## P adatom on Rh(110)
GGA-PBEsol results
d(ad–Rh), shortest, most stable site: 2.27 angstrom
height h at the preferred adsorption site, above the top atom of the clean surface: 0.95 angstrom
net Bader charge at the lowest-energy adsorption site: -0.02 e
unsigned Hirshfeld spin moment of the adatom in its ground-state adsorption site: 0.00 μ_B